At the DFT (LDA) level, a (0001) film of Pt$_2$In$_3$ (around 11 angstroms thick, outermost indium swapped out for gallium) shows an electronic density of states near the Fermi level (within about 0.2 eV) of 0.347 states/eV per atom.

At the hybrid DFT (HSE06) level, the Fe$_2$Pd$_5$ (001) surface (C2/c) (film thickness 10.5 Å) shows a theoretical band gap of 0.00 eV.

At the DFT (r2SCAN) level, P$_{O}$ (4-fold site) in lutetium orthotantalate (P2/c) (1/16 substitution) shows a theoretical maximum gap around the Fermi energy of 1.811 eV and a theoretical highest occupied to lowest unoccupied eigenvalue gap of 1.035 eV.

At the DFT-PBEsol level, the Ca$_3$Co$_4$Ga$_2$ (010) surface (C2/m) (film thickness 4.1 Å) shows an electronic density of states near the Fermi level (within about 0.2 eV) of 1.010 states/eV per atom, a spin polarization P close to the Fermi level of -47.27 % and a maximum spin magnetic moment on a single atom of 1.382 Bohr magnetons.